## CoSi2 (space group Fm-3m), H trapped at a vacancy of Si, H next to 1 Si and 2 Co
r²SCAN results
energy quantum of the softest of the three localised hydrogen vibrations with the host held fixed: 53 meV
H LVM energy (middle of 3 modes, fixed host): 131 meV
energy of the highest of the three local vibrational modes of H in a frozen host lattice: 141 meV